Computed values

DD-PBE0 on HSE06 geometries predicts that Pd on Si's site next to interstitial H in diamond cubic Si (Fd-3m) (charge 0, spin 1/2, about C1 symmetry, nucleus: Si with 3 Si at 2.33 to 2.37 Å, 1 Pd at 2.41 Å and 1 H at 2.57 Å, with the most spin) (remark: the isotropic part lacks core polarization) has a ²⁹Si isotropic hyperfine coupling constant of -127 MHz and a silicon-29 dipolar hyperfine coupling constant (A∥ − A_iso)/2 of -26.9 MHz.